compound	case	theory	remark	domain-wall binding energy of the defect (positive = bound) [eV]	absolute energy difference between the two domains [eV]
Gd substituting for Hf at the 180° domain wall on (110) in ferroelectric orthorhombic (Pca2_1) Hf0.5Zr0.5O2	with the tetragonal pattern reversed and the polar layers in register, cations ordered in planes that alternate along c, charge -1, defect at (0, 0, 0) of the non-polar parent's cell, one defect per 74 Å² of wall	LDA on r2SCAN+rVV10 geometries	not checked against measurements; uncorrected for its images' field, which can attract the wall	0.045	0.000
V_O at the 180° domain wall parallel to (010) in the polar orthorhombic Pca2₁ phase of HfO2	with the tetragonal pattern reversed and the polar layers in register, which is locally Pbca, at -2% biaxial strain across the polar axis, charge +2, defect at (0.25, 0.75, 0.25) of the non-polar parent's cell, 3-fold O site, one defect per 52 Å² of wall	LDA on r2SCAN+rVV10 geometries	not checked against measurements; uncorrected for its images' field, which can attract the wall	-0.005	0.001
Sc_Al–V_N pair at the 180° (21-30) DW in wurtzite-phase AlN	an IDB* with a kink every 2½ cells, whose step moves those kinks, charge +1, defect at (0.333, 0.667, 0) and (-0.333, 0.333, 0) of the non-polar parent's cell, one defect per 123 Å² of wall	PBEsol on r2SCAN+rVV10 geometries	not checked against measurements; uncorrected for its images' field, which can attract the wall	0.351	0.001